Calculations on amorphous InGaZnO4 with a low mass density of 4.75 g cm⁻³ (defect-free) with r2SCAN ΔSCF (remark: such values missed their lab check; a learned potential made the glass) yield a change in the mean binding-energy difference O 1s less Ga 2p (relative to crystalline β-Ga2O3, mean over 8 quenched samples) of -0.25 eV, a change in the mean binding-energy difference O 1s less Ga 2p (relative to crystalline β-Ga2O3, lowest of 8 quenched samples) of -0.34 eV, a change in the mean binding-energy difference O 1s less Ga 2p (relative to crystalline β-Ga2O3, highest of 8 quenched samples) of -0.14 eV, a 1σ spread of the change in the mean binding energy difference (O 1s − Ga 2p) across 8 quenched samples of 0.07 eV, a change in the mean binding-energy difference O 1s less In 3d (relative to crystalline In2O3, mean over 8 quenched samples) of 0.11 eV and a change in the mean binding-energy difference O 1s less In 3d (relative to crystalline In2O3, lowest of 8 quenched samples) of 0.04 eV.